Simulation summary

At the r2SCAN level, the V_N–P complex in MoN (Pnma, orthorhombic) (P coordination: 6 Mo + 6 N) shows a minimum P-Mo distance of 2.29 Å, a minimum P-N distance of 2.89 Å and a d(P–V_N) with the vacancy at the nearest ideal N site of 0.02 Å.